Calculated properties

OsBa2C2 in P-3m1 by PBE => magnetic moment 0.00 μB/atom
Sn2KCsO3 in Cm by r2SCAN (remark: without LO-TO splitting) => highest zone-center phonon 655 cm-1
KMoO3F in P21/m by HSE06 => magnetic moment 0.00 μB/atom
Pb4SeBr6 in Cm by G0W0 with spin-orbit coupling => computed band gap 2.69 eV [observed: Pb4SeBr6 (Imm2): optical gap 1.6 eV (reflection spectra)]
BaNaPO4 in P3m1 by r2SCAN => magnetic moment 0.00 μB/atom
tialite (aluminum titanate) by HSE06 => computed least direct gap 5.01 eV
TcP3 in Pnma by HSE06 => computed band gap 0.94 eV
L21 InFeCo2 by r2SCAN => largest atomic moment 3.06 μB, magnetisation 1.22 T, size of the spin polarisation at Fermi level 44 %, lead of parallel spins over the best other order 108 meV per magnetic atom